| Compound | Space group | Theory | Remark | Result |
|---|---|---|---|---|
| NpPbLiO5 | C2/c | r²SCAN shifted to the HSE06 gap | - | onset of direct absorption at 1 per μm 3.43 eV; computed onset above band gap 0.53 eV; onset of direct absorption at 10 per μm 3.81 eV; direct absorption at 589 nm 0.00 per μm; efficiency of an ideal solar cell 0.5 μm thick by direct absorption 2.8 % |
| BiZn2Pd6 | C2/m | r2SCAN | - | plasma frequency 4.23 eV; rms Fermi velocity 4.53 ×10⁵ m/s; resistivity times mean free path 13.4 ×10⁻¹⁶ Ω m²; lowest plasma frequency 3.60 eV; highest plasma frequency 4.86 eV; resistivity times mean free path along best axis 10.9 ×10⁻¹⁶ Ω m² |
| SnSrGe2S6 | C2/c | r²SCAN+rVV10 | - | computed band gap 1.51 eV |
| Sc2MnPt3Si4 | P-4m2 | r2SCAN | - | shear modulus 59.3 GPa; Young's modulus 158 GPa; Poisson ratio 0.33; density 8.73 g/cm³; hydrostatic bulk modulus 152 GPa; universal anisotropy index 0.20 |
| CrMo14W | P4/mmm | r2SCAN | - | states at Fermi level with spin-orbit coupling 0.50 per eV per atom |
| Cr2Bi6O15 | Ccc2 | r2SCAN | - | electron density of states mass 3.6 m_e; effective density of conduction states at 300 K 1.7e+20 per cm³; distance to the next conduction band 0.05 eV; hole mass 12 m_e; hole density of states mass 8.5 m_e; effective density of valence states at 300 K 6.2e+20 per cm³ |
| Zn2Pt3 | P4/mmm | r2SCAN | - | reflectance (450 nm) 55 %; reflectance (550 nm) 60 %; reflectance (633 nm) 61 %; reflectance (650 nm) 62 % |
| GaAg2Sr5 | I4/mcm | r2SCAN | metallic, and in good metals electrons carry most of the heat | bulk over shear modulus 2.24; longitudinal sound speed 3.06 km/s; transverse sound speed 1.62 km/s; mean sound speed 1.81 km/s; Debye temperature 164 K; minimum lattice thermal conductivity 0.32 W/(m K) |